At the MS2 level, BiTeSe3 in P21/m (at 6 GPa) shows a cell volume per atom of 24.9 Å^3/atom.